1. β-gallium sesquioxide (No. 12), Ca_Ga–Fe_Ga center, charge +1, spin 3/2, on the Ga site with 6 O at a mean 2.00 Å and the Ga site with 6 O at a mean 2.00 Å, about C1 symmetry, nucleus: Fe with 6 O at 1.74 to 1.96 Å, part of the defect and with the most spin: DD-PBE0 on HSE06 geometries (remark: transition-metal guests' couplings missed their lab check; the ground state is unsure; the orbital term is left out, and may be large) ⁵⁷Fe isotropic HFC constant -14.8 MHz, ⁵⁷Fe dipolar hyperfine parameter A_dip (A∥ = A_iso + 2A_dip) -0.71 MHz
2. α-gallium mononitride, Fe_Ga–Sc_Ga center, charge +1, spin 2, about C1 symmetry, nucleus: Fe with 4 N at 1.87 to 1.94 Å, part of the defect and with the most spin: PBEsol on HSE06 geometries (remark: transition-metal guests' couplings missed their lab check; the orbital term is left out, and may be large) ⁵⁷Fe isotropic HFC constant -11.3 MHz, ⁵⁷Fe dipolar hyperfine parameter A_dip (A∥ = A_iso + 2A_dip) 2.89 MHz